DFT results

Task: estimate the PBEsol + Landauer transport result for H at the Σ3 (112)[1-10] symmetric tilt grain boundary (coherent twin) in bcc Mo (interstitial, 1.37 solute atoms per nm²) (remark: the same calculation in r2SCAN missed its lab check on pure metals' clean boundaries).
Answer: solute-induced increase in specific grain boundary resistance 0.003 fΩ m², AR 0.645 fΩ m², mean electron reflection probability 44.4 % and ballistic Landauer conductance per unit area 0.6892 ×10¹⁵ S/m²